Calculated properties

r²SCAN gives orthorhombic platinum tetrafluoride (PtF4) [Fdd2, #43] a calculated smallest direct gap of 1.86 eV and a calculated band gap with SOC of 1.71 eV.

r²SCAN gives orthorhombic RuBi3O7 [C222_1, #20] a calculated smallest direct gap of 0.52 eV and a calculated band gap with SOC of 0.31 eV.

r2SCAN+U+rVV10 predicts that CoTc2O8 [P-3m1] has a calculated smallest direct gap of 2.54 eV.

r2SCAN+rVV10 gives trigonal Nb3SeI7 [P3m1, #156] a calculated smallest direct gap of 0.63 eV and a calculated band gap with SOC of 0.56 eV.

r2SCAN+rVV10 predicts that rhombohedral GdH2Br [R-3m, #166] has a calculated smallest direct gap of 2.15 eV.

r2SCAN+rVV10 gives triclinic TcKBr5 [P-1, #2] a calculated smallest direct gap of 1.10 eV.

HSE predicts that a random alloy of Pt0.5Pd0.5S [P42/m] has a calculated smallest direct gap of 1.17 eV and a calculated band-gap bowing of 0.30 eV.

r2SCAN+rVV10 predicts that trigonal SnBi4Te7 [P-3m1, #164] has a calculated smallest direct gap of 0.66 eV and a calculated band gap with SOC of 0.00 eV.

r2SCAN+rVV10 predicts that AgIn2AsS2 [I-4m2] has a calculated smallest direct gap of 0.24 eV.

r²SCAN predicts that PbZrO3 [Pnma] has a calculated smallest direct gap of 3.12 eV and a calculated band gap with SOC of 2.78 eV.

r²SCAN gives monoclinic Ag3InP2O8 [C2/m, #12] a calculated smallest direct gap of 2.06 eV.

r²SCAN predicts that monoclinic Al22Mg7O40 [Cm, #8] has a calculated smallest direct gap of 4.56 eV.

r2SCAN+U predicts that gamma-nickel(II) orthosilicate has a calculated smallest direct gap of 3.72 eV.

r2SCAN+U gives Ca3Mo2O7 [Cc] a calculated smallest direct gap of 1.50 eV.

r²SCAN predicts that alpha-bismuth tetratitanate has a calculated smallest direct gap of 2.88 eV and a calculated band gap with SOC of 2.55 eV. In the lab, it shows an optical gap of 3.24 eV (monoclinic, powder, UV-Vis diffuse reflectance).

r2SCAN+rVV10 predicts that Nb3TeICl6 [P3m1] has a calculated smallest direct gap of 0.89 eV and a calculated band gap with SOC of 0.89 eV.